β-Si3N4(0001) with 6.0 NH2 and 6.0 NH per nm², band of the symmetric N-H stretch of weakly hydrogen-bonded NH2 bonded to Si (one mode per cell) at the reacting site after the step N-H* + N-Hf(NH2)3* → (N)2Hf(NH2)2* + NH3 (earlier: HfCl4 binds at N-H and loses Cl as HCl, then NH3 replaces the grafted group's Cl with NH2, releasing HCl (three times)), 1.5 nm² cell by r²SCAN+rVV10 (remark: not checked against measurements; the product may have lower forms) => absolute IR intensity A per cell (E-field perpendicular to the surface) 1.5 km/mol
α-cristobalite SiO2(101) with 4.9 single silanols per nm², band of the O-H stretch of OH bonded to Si (2 modes per cell) at the reacting site after the step O-Hf(C5H5)2Cl* + H2O → O-Hf(C5H5)2(OH)* + HCl (earlier: HfCp2Cl2 binds at O-H and loses Cl as HCl), 1.6 nm² cell by DFT-PBEsol (remark: not checked against measurements; another conformer than in r2SCAN+rVV10; the product may have lower forms) => absolute IR intensity A per cell (E-field perpendicular to the surface) 34 km/mol
amorphous InGaZnO₄ with a surface OH density of 6.9 nm⁻², band of the bend of OH bonded to two Zn (the lower in wavenumber of 2 such; one mode per cell) at the reacting site after the step O-H* + MoO2Cl2 → O-MoO2Cl* + HCl, 1.2 nm² cell by DFT-PBEsol (remark: not checked against measurements; one small patch, and a learned potential made the glass; the product may have lower forms) => absolute IR intensity A per cell (E-field perpendicular to the surface) 0.1 km/mol
hydroxylated monoclinic HfO₂(-111) slab carrying 2.3 bridging and 2.3 terminal OH groups per square nanometer, band of the bend of OH bonded to two Hf (the 2nd highest in wavenumber of 6 such; one mode per cell) at the reacting site after the step O-H* + TaCl5 → O-TaCl4* + HCl, 1.3 nm² cell by rev-vdW-DF2 (remark: not checked against measurements; the product may have lower forms) => absolute IR intensity A per cell (E-field perpendicular to the surface) 2.6 km/mol
otherwise H-saturated Si(110) surface, band of the Sn-H stretch of SnH3 bonded to Si (one mode per cell) at the reacting site after the step SnH4(g) → SnH3* + H* (at two bonded surface atoms (bare Si and bare Si)), 1.3 nm² cell by DFT-PBEsol (remark: not checked against measurements; the product may have lower forms; rough, from few k-points) => IR intensity per cell summed over both in-plane directions 370 km/mol
hydroxylated (1-102) face of α-Al₂O₃ with 4.1 singly coordinated and 4.1 multiply coordinated OH groups per nm², band of the bend of OH bonded to Al (one mode per cell) at the reacting site before the step O-H* + SiMe3(NMe2) → O-SiMe3* + HNMe2, 1.2 nm² cell by r²SCAN+rVV10 (remark: not checked against measurements) => absolute IR intensity A per cell (E-field perpendicular to the surface) 17 km/mol
bare La₂O₃(0001) in its hexagonal phase, band of the antisymmetric Mo-O stretch of O bonded to La and Mo (2 modes per cell) at the reacting site after the step MoO2Cl2 → MoO2Cl* + Cl*, 1.2 nm² cell by DFT-PBEsol (remark: not checked against measurements; the product may have lower forms) => absolute IR intensity A per cell (E-field perpendicular to the surface) 0.8 km/mol
dimerized Ge(100)-(2×1) slab with one Ge–OH and one Ge–H bond per dimer (all Ge–OH on the same side of the row), band of the Ge-O stretch of OH bonded to Ge (3 modes per cell) at the reacting site after the step O-H* + SiMe3(NMe2) → O-SiMe3* + HNMe2, 1.3 nm² cell by DFT-PBEsol (remark: not checked against measurements; the product may have lower forms; rough, from few k-points) => IR intensity per cell summed over both in-plane directions 110 km/mol
bare TiN(100), band of the C-H stretch of CH3 bonded to Si (2 modes per cell) at the reacting site after the step SiMe3Cl → SiMe3* + Cl*, 1.2 nm² cell by DFT-PBEsol (remark: not checked against measurements; the product may have lower forms) => absolute IR intensity A per cell (E-field perpendicular to the surface) 2.7 km/mol
bare W(110), band of the W-O stretch of O bonded to Mo and W (mixed with the Mo-O stretch of O bonded to Mo and W; one mode per cell) at the reacting site before the step MoO2Cl* → MoO2* + Cl* (earlier: MoO2Cl2 dissociates at its bond to Cl), 1.1 nm² cell by r²SCAN+rVV10 (remark: not checked against measurements; other bonds also changed, which the equation doesn't show) => absolute IR intensity A per cell (E-field perpendicular to the surface) 11 km/mol
Ir(111), with a quarter layer of O in fcc hollows (2×2), band of the C-C stretch of CH bonded to two C and Ru (the lower in wavenumber of 2 such; one mode per cell) at the reacting site after the step RuCp2 → Ru(C5H5)* + C5H5*, 1.0 nm² cell by r²SCAN+rVV10 (remark: not checked against measurements; the product may have lower forms) => absolute IR intensity A per cell (E-field perpendicular to the surface) 4.3 km/mol
clean (0001) surface of ruthenium, band of the W-F stretch of F bonded to Ru and W (mixed with the skeletal bend at W bonded to five F and three Ru; the lower in wavenumber of 2 such; one mode per cell) at the reacting site before the step WF5* → WF4* + F* (earlier: WF6 dissociates at its bond to F), 1.0 nm² cell by rev-vdW-DF2 (remark: not checked against measurements) => absolute IR intensity A per cell (E-field perpendicular to the surface) 0.0 km/mol